Relaxed structures from a DFT study of In on Si's site at the Si core of the Lomer edge dislocation in SiC (F-43m)

They can include metastable forms and reference structures, such as a clean host or a free molecule. Learned potentials proposed many of the starting structures, and made any amorphous part.

The defect in the dipole's cell (C280InSi279, charge -1), relaxed in r2SCAN:
560
Lattice="15.3561 -15.482 -1.5404 15.3562 15.482 1.5401 0 0 12.3218" pbc="T T T"
Si 15.321 -13.82 0
C 13.918 -12.654 0
C 16.974 -12.728 0
Si 15.745 -9.398 0.001
Si 18.821 -9.438 0.001
Si 12.737 -9.321 0.001
Si 9.729 -9.209 0
C 14.274 -8.265 0
C 17.306 -8.3 -0.001
C 20.409 -8.32 -0.016
C 8.188 -8.198 0.001
C 11.27 -8.21 0.001
Si 6.649 -5.165 0
Si 9.726 -5.165 0
Si 12.734 -5.073 0
Si 15.729 -4.987 0
Si 18.815 -4.943 -0.001
Si 21.964 -4.878 0
Si 25.123 -4.878 0
C 8.188 -4.185 -0.001
C 5.178 -4.063 0
C 11.197 -4.064 0
C 14.162 -3.907 0
C 17.21 -3.856 0
C 20.336 -3.787 0
C 26.752 -3.787 0
C 23.544 -3.689 0
Si 7.036 -1.045 -0.006
Si 9.339 -1.046 -0.006
Si 4.179 -0.682 -0.005
Si 12.196 -0.682 -0.005
Si 1.131 -0.58 0.001
Si 15.244 -0.58 0
Si 18.351 -0.514 0
Si 28.737 -0.514 0
Si 21.549 -0.365 0
Si 25.54 -0.365 0
C 8.187 2.191 1.359
C 15.072 -14.906 1.54
Si 14.071 -11.565 1.54
Si 17.114 -11.629 1.54
C 18.723 -10.561 1.54
C 15.653 -10.491 1.54
C 12.674 -10.376 1.541
Si 8.188 -7.185 1.541
Si 11.272 -7.189 1.541
Si 14.286 -7.196 1.541
Si 17.321 -7.19 1.54
Si 20.425 -7.193 1.54
Si 23.544 -7.207 1.54
C 6.641 -6.18 1.541
C 9.734 -6.18 1.541
C 12.776 -6.12 1.541
C 15.784 -6.08 1.541
C 18.858 -6.064 1.54
C 21.986 -6.029 1.54
Si 8.188 -3.18 1.539
Si 5.252 -3.018 1.539
Si 11.124 -3.018 1.539
Si 14.036 -2.82 1.541
Si 17.09 -2.755 1.541
Si 20.253 -2.665 1.54
Si 26.836 -2.665 1.54
Si 23.544 -2.537 1.54
C 6.773 -2.056 1.537
C 9.602 -2.056 1.537
C 3.932 -1.76 1.54
C 12.443 -1.76 1.54
C 15.46 -1.668 1.541
C 18.555 -1.609 1.54
C 28.533 -1.61 1.54
C 21.769 -1.479 1.54
C 25.319 -1.479 1.54
Si 6.279 1.409 1.514
Si 10.096 1.409 1.514
Si 3.066 1.6 1.541
Si 13.309 1.599 1.541
Si 16.411 1.662 1.54
Si 19.436 1.757 1.54
Si 27.652 1.757 1.54
Si 22.255 2.084 1.54
Si 24.833 2.084 1.54
C 11.572 2.65 1.542
C 4.803 2.65 1.542
C 14.757 2.754 1.541
C 17.813 2.828 1.54
C 20.701 3.046 1.54
C 26.387 3.046 1.54
C 23.544 3.321 1.54
Si 6.587 5.971 1.543
Si 9.788 5.971 1.542
Si 12.91 6.043 1.541
Si 15.987 6.084 1.541
Si 18.994 6.161 1.541
Si 22.002 6.273 1.541
C 8.188 7.116 1.542
C 11.322 7.162 1.524
C 14.425 7.181 1.54
C 17.458 7.217 1.54
C 20.461 7.272 1.541
Si 18.997 10.409 1.54
Si 12.917 10.539 1.539
Si 16.003 10.495 1.54
C 14.522 11.626 1.54
C 17.569 11.575 1.541
Si 15.321 -13.82 3.081
C 13.918 -12.654 3.081
C 16.974 -12.727 3.08
Si 15.745 -9.397 3.08
Si 18.821 -9.438 3.08
Si 12.737 -9.321 3.08
Si 9.729 -9.209 3.081
C 14.274 -8.265 3.081
C 17.306 -8.3 3.082
C 20.409 -8.32 3.097
C 8.188 -8.198 3.081
C 11.27 -8.21 3.081
Si 6.649 -5.164 3.081
Si 9.726 -5.164 3.081
Si 12.733 -5.072 3.081
Si 15.728 -4.987 3.081
Si 18.814 -4.942 3.082
Si 21.964 -4.878 3.081
Si 25.124 -4.878 3.081
C 8.188 -4.182 3.081
C 5.179 -4.061 3.081
C 11.196 -4.061 3.081
C 14.162 -3.906 3.081
C 17.209 -3.855 3.081
C 20.336 -3.787 3.081
C 26.752 -3.787 3.081
C 23.544 -3.689 3.081
Si 7.042 -1.048 3.081
Si 9.334 -1.049 3.081
Si 4.193 -0.672 3.081
Si 12.182 -0.673 3.081
Si 1.136 -0.579 3.081
Si 15.24 -0.579 3.081
Si 18.349 -0.514 3.081
Si 28.739 -0.514 3.081
Si 21.548 -0.365 3.081
Si 25.54 -0.365 3.081
C 5.913 0.372 3.081
C 10.462 0.372 3.081
C 2.808 0.515 3.081
C 13.567 0.515 3.081
C 16.659 0.576 3.081
C 19.758 0.673 3.081
C 27.33 0.673 3.081
C 22.725 1.068 3.081
C 24.363 1.067 3.081
In 8.187 3.577 3.081
Si 4.889 3.785 3.081
Si 11.486 3.784 3.081
Si 14.617 3.853 3.081
Si 17.661 3.917 3.081
Si 20.61 4.098 3.081
Si 26.478 4.098 3.081
Si 23.544 4.286 3.081
C 6.411 4.925 3.081
C 9.965 4.925 3.081
C 13.008 4.921 3.081
C 16.079 4.991 3.081
C 19.058 5.106 3.081
C 22.014 5.267 3.081
C 25.073 5.267 3.081
Si 11.306 8.289 3.081
Si 14.411 8.292 3.081
Si 17.446 8.286 3.081
Si 20.459 8.293 3.081
C 12.874 9.417 3.081
C 15.948 9.402 3.081
C 18.955 9.362 3.081
C 9.746 9.454 3.081
Si 14.642 12.727 3.081
Si 17.696 12.662 3.081
C 16.272 13.814 3.081
C 15.069 -14.906 4.621
Si 14.077 -11.566 4.62
Si 17.128 -11.633 4.619
C 18.761 -10.561 4.619
C 15.666 -10.491 4.62
C 12.678 -10.377 4.621
Si 8.188 -7.185 4.621
Si 11.273 -7.189 4.621
Si 14.287 -7.196 4.621
Si 17.322 -7.189 4.622
Si 20.424 -7.19 4.626
Si 23.544 -7.209 4.618
C 6.641 -6.18 4.621
C 9.735 -6.18 4.621
C 12.777 -6.12 4.621
C 15.784 -6.08 4.621
C 18.858 -6.062 4.626
C 21.987 -6.029 4.623
Si 8.188 -3.18 4.623
Si 5.252 -3.018 4.622
Si 11.124 -3.018 4.622
Si 14.036 -2.82 4.621
Si 17.09 -2.755 4.621
Si 20.253 -2.664 4.621
Si 26.835 -2.665 4.621
Si 23.544 -2.536 4.621
C 6.773 -2.056 4.624
C 9.602 -2.057 4.624
C 3.932 -1.76 4.621
C 12.443 -1.76 4.621
C 15.46 -1.668 4.621
C 18.555 -1.609 4.621
C 28.532 -1.609 4.621
C 21.769 -1.478 4.621
C 25.319 -1.478 4.621
Si 6.279 1.41 4.648
Si 10.096 1.409 4.648
Si 3.066 1.6 4.62
Si 13.309 1.6 4.62
Si 16.411 1.662 4.621
Si 19.436 1.757 4.621
Si 27.652 1.758 4.621
Si 22.255 2.084 4.621
Si 24.833 2.084 4.621
C 11.572 2.65 4.62
C 4.803 2.65 4.62
C 14.757 2.754 4.621
C 17.813 2.828 4.621
C 20.701 3.046 4.621
C 26.387 3.046 4.621
C 23.544 3.321 4.621
Si 6.587 5.971 4.619
Si 9.788 5.971 4.619
Si 12.91 6.043 4.62
Si 15.987 6.084 4.62
Si 18.995 6.161 4.621
Si 22.003 6.273 4.621
C 8.188 7.116 4.62
C 11.322 7.162 4.637
C 14.426 7.182 4.622
C 17.458 7.217 4.621
C 20.462 7.272 4.621
Si 18.998 10.41 4.621
Si 12.917 10.539 4.622
Si 16.004 10.495 4.621
C 14.522 11.627 4.621
C 17.57 11.576 4.621
C 8.187 2.191 4.803
Si 15.318 -13.82 6.161
C 13.918 -12.653 6.161
C 16.971 -12.726 6.161
Si 15.75 -9.398 6.16
Si 18.831 -9.443 6.159
Si 12.739 -9.321 6.161
Si 9.73 -9.209 6.161
C 20.432 -8.35 6.16
C 14.278 -8.266 6.161
C 17.314 -8.304 6.161
C 8.188 -8.198 6.161
C 11.272 -8.211 6.161
Si 6.649 -5.165 6.162
Si 9.727 -5.165 6.162
Si 12.735 -5.074 6.161
Si 15.729 -4.987 6.161
Si 18.815 -4.942 6.163
Si 21.966 -4.878 6.162
Si 25.122 -4.878 6.162
C 8.188 -4.185 6.162
C 5.178 -4.064 6.162
C 11.197 -4.064 6.162
C 14.163 -3.907 6.161
C 17.21 -3.855 6.163
C 20.337 -3.787 6.162
C 26.751 -3.787 6.162
C 23.544 -3.689 6.162
Si 7.036 -1.045 6.167
Si 9.339 -1.046 6.167
Si 4.179 -0.681 6.167
Si 12.196 -0.681 6.167
Si 1.132 -0.58 6.161
Si 15.244 -0.58 6.161
Si 18.351 -0.514 6.161
Si 28.737 -0.514 6.161
Si 21.548 -0.364 6.161
Si 25.54 -0.364 6.161
C 5.876 0.353 6.175
C 10.499 0.352 6.175
C 2.8 0.513 6.161
C 13.575 0.513 6.161
C 16.662 0.576 6.161
C 19.76 0.673 6.161
C 27.328 0.673 6.161
C 22.725 1.068 6.161
C 24.363 1.068 6.161
Si 8.188 3.522 6.176
Si 4.915 3.757 6.156
Si 11.46 3.757 6.156
Si 14.603 3.849 6.159
Si 17.655 3.916 6.161
Si 20.608 4.098 6.161
Si 26.48 4.098 6.161
Si 23.544 4.286 6.161
C 6.597 4.776 6.154
C 9.778 4.776 6.154
C 12.97 4.92 6.16
C 16.066 4.991 6.161
C 19.053 5.105 6.161
C 22.013 5.267 6.161
C 25.075 5.267 6.161
Si 11.308 8.292 6.166
Si 14.409 8.292 6.162
Si 17.445 8.286 6.161
Si 20.459 8.293 6.161
C 12.874 9.419 6.167
C 15.947 9.401 6.162
C 18.955 9.362 6.161
C 9.745 9.453 6.163
Si 14.642 12.727 6.162
Si 17.696 12.662 6.161
C 16.272 13.814 6.161
C 15.069 -14.906 7.701
Si 14.077 -11.565 7.701
Si 17.127 -11.633 7.701
C 18.761 -10.561 7.701
C 15.666 -10.49 7.701
C 12.679 -10.376 7.701
Si 8.188 -7.186 7.701
Si 11.274 -7.19 7.701
Si 14.289 -7.198 7.701
Si 17.327 -7.193 7.701
Si 20.436 -7.205 7.701
Si 23.544 -7.211 7.701
C 6.64 -6.182 7.701
C 9.736 -6.182 7.701
C 12.779 -6.122 7.701
C 15.788 -6.083 7.701
C 18.866 -6.072 7.701
C 21.988 -6.033 7.701
Si 8.188 -3.183 7.703
Si 5.25 -3.021 7.703
Si 11.126 -3.021 7.702
Si 14.04 -2.823 7.702
Si 17.091 -2.754 7.701
Si 20.254 -2.664 7.701
Si 26.834 -2.664 7.701
Si 23.544 -2.535 7.701
C 6.773 -2.06 7.705
C 9.603 -2.06 7.705
C 3.926 -1.766 7.704
C 12.449 -1.766 7.704
C 15.461 -1.669 7.701
C 18.556 -1.609 7.701
C 28.531 -1.609 7.701
C 21.77 -1.478 7.701
C 25.318 -1.478 7.701
Si 6.231 1.425 7.705
Si 10.143 1.425 7.705
Si 3.052 1.597 7.701
Si 13.323 1.597 7.7
Si 16.414 1.662 7.701
Si 19.437 1.758 7.701
Si 27.651 1.758 7.701
Si 22.255 2.085 7.701
Si 24.833 2.085 7.701
C 8.188 2.407 7.734
C 4.78 2.652 7.702
C 11.595 2.652 7.702
C 14.761 2.756 7.701
C 17.814 2.829 7.701
C 20.701 3.047 7.701
C 26.387 3.047 7.701
C 23.544 3.321 7.701
Si 6.625 5.939 7.695
Si 9.751 5.939 7.695
Si 12.9 6.038 7.7
Si 15.981 6.084 7.701
Si 18.992 6.161 7.701
Si 22.002 6.273 7.701
C 8.188 7.111 7.7
C 11.3 7.132 7.7
C 14.417 7.178 7.701
C 17.454 7.216 7.701
C 20.46 7.271 7.701
Si 18.997 10.409 7.702
Si 12.916 10.539 7.704
Si 16.002 10.495 7.702
C 14.521 11.627 7.703
C 17.569 11.575 7.701
Si 15.318 -13.82 9.242
C 13.918 -12.653 9.242
C 16.971 -12.726 9.242
Si 15.75 -9.398 9.242
Si 18.831 -9.443 9.243
Si 12.74 -9.322 9.242
Si 9.73 -9.209 9.242
C 20.432 -8.35 9.243
C 14.278 -8.266 9.242
C 17.314 -8.304 9.242
C 8.188 -8.199 9.242
C 11.272 -8.211 9.242
Si 6.648 -5.167 9.242
Si 9.727 -5.167 9.241
Si 12.736 -5.075 9.241
Si 15.731 -4.989 9.241
Si 18.816 -4.943 9.239
Si 21.966 -4.878 9.241
Si 25.122 -4.878 9.241
C 8.188 -4.188 9.241
C 5.177 -4.066 9.241
C 11.198 -4.066 9.241
C 14.165 -3.91 9.241
C 17.211 -3.856 9.24
C 20.337 -3.787 9.24
C 26.751 -3.787 9.24
C 23.544 -3.689 9.24
Si 7.037 -1.046 9.242
Si 9.338 -1.046 9.242
Si 4.177 -0.683 9.242
Si 12.198 -0.683 9.242
Si 1.13 -0.582 9.242
Si 15.246 -0.582 9.242
Si 18.351 -0.514 9.241
Si 28.736 -0.514 9.241
Si 21.549 -0.364 9.242
Si 25.539 -0.364 9.241
C 5.891 0.365 9.242
C 10.484 0.365 9.242
C 2.8 0.513 9.242
C 13.576 0.513 9.242
C 16.662 0.576 9.242
C 19.76 0.673 9.242
C 27.328 0.673 9.241
C 22.725 1.068 9.242
C 24.363 1.068 9.242
Si 8.188 3.575 9.242
Si 4.911 3.759 9.242
Si 11.465 3.759 9.242
Si 14.604 3.849 9.242
Si 17.655 3.917 9.242
Si 20.608 4.099 9.242
Si 26.48 4.098 9.241
Si 23.544 4.286 9.242
C 6.596 4.785 9.242
C 9.78 4.785 9.242
C 12.97 4.921 9.242
C 16.065 4.991 9.242
C 19.053 5.106 9.242
C 22.013 5.267 9.241
C 25.075 5.267 9.241
Si 11.296 8.277 9.242
Si 14.405 8.289 9.241
Si 17.443 8.284 9.241
Si 20.457 8.292 9.241
C 9.743 9.449 9.242
C 12.866 9.41 9.242
C 15.943 9.399 9.241
C 18.952 9.36 9.241
Si 14.641 12.728 9.242
Si 17.692 12.659 9.243
C 16.27 13.813 9.241
C 8.188 2.407 10.749
C 15.069 -14.906 10.782
Si 14.077 -11.565 10.782
Si 17.128 -11.633 10.783
C 18.761 -10.561 10.783
C 15.666 -10.491 10.782
C 12.678 -10.377 10.782
Si 8.188 -7.186 10.782
Si 11.273 -7.19 10.782
Si 14.287 -7.197 10.782
Si 17.323 -7.19 10.781
Si 20.424 -7.19 10.777
Si 23.544 -7.209 10.785
C 6.64 -6.182 10.782
C 9.735 -6.182 10.782
C 12.778 -6.121 10.782
C 15.785 -6.081 10.781
C 18.858 -6.063 10.776
C 21.987 -6.029 10.78
Si 8.188 -3.183 10.78
Si 5.25 -3.021 10.781
Si 11.126 -3.021 10.781
Si 14.04 -2.824 10.781
Si 17.092 -2.756 10.781
Si 20.253 -2.665 10.781
Si 26.835 -2.665 10.781
Si 23.544 -2.536 10.781
C 6.773 -2.06 10.779
C 9.603 -2.06 10.779
C 3.926 -1.767 10.78
C 12.449 -1.767 10.779
C 15.462 -1.67 10.782
C 18.556 -1.61 10.781
C 28.531 -1.61 10.781
C 21.77 -1.478 10.781
C 25.318 -1.479 10.781
Si 6.231 1.425 10.778
Si 10.143 1.425 10.778
Si 3.052 1.597 10.783
Si 13.323 1.597 10.783
Si 16.414 1.662 10.782
Si 19.437 1.758 10.782
Si 27.651 1.758 10.782
Si 22.255 2.085 10.782
Si 24.833 2.085 10.782
C 4.78 2.652 10.782
C 11.595 2.652 10.782
C 14.761 2.756 10.782
C 17.814 2.829 10.782
C 20.701 3.047 10.782
C 26.387 3.047 10.782
C 23.544 3.321 10.782
Si 6.625 5.939 10.788
Si 9.751 5.939 10.788
Si 12.9 6.038 10.784
Si 15.981 6.084 10.782
Si 18.992 6.16 10.782
Si 22.002 6.273 10.782
C 8.188 7.111 10.783
C 11.3 7.132 10.783
C 14.417 7.178 10.782
C 17.454 7.216 10.782
C 20.46 7.271 10.782
Si 18.995 10.407 10.782
Si 12.916 10.539 10.779
Si 16.001 10.493 10.781
C 14.52 11.626 10.78
C 17.566 11.572 10.781
C 5.876 0.352 12.308
C 10.499 0.352 12.308
C 2.8 0.513 12.322
C 13.575 0.513 12.322
C 16.662 0.576 12.322
C 19.76 0.673 12.322
C 27.328 0.673 12.322
C 22.725 1.068 12.322
C 24.363 1.068 12.322
Si 8.188 3.522 12.308
Si 4.915 3.757 12.328
Si 11.46 3.757 12.328
Si 14.603 3.849 12.324
Si 17.655 3.916 12.323
Si 20.608 4.098 12.322
Si 26.48 4.098 12.322
Si 23.544 4.286 12.322
C 6.597 4.776 12.329
C 9.778 4.776 12.329
C 12.97 4.92 12.324
C 16.066 4.991 12.323
C 19.053 5.105 12.322
C 22.013 5.267 12.322
C 25.075 5.267 12.322
Si 11.308 8.292 12.317
Si 14.409 8.292 12.321
Si 17.444 8.285 12.322
Si 20.458 8.293 12.322
C 12.873 9.419 12.317
C 15.946 9.401 12.322
C 18.954 9.361 12.322
C 9.745 9.453 12.32
Si 14.64 12.727 12.321
Si 17.692 12.658 12.321
C 16.269 13.812 12.322
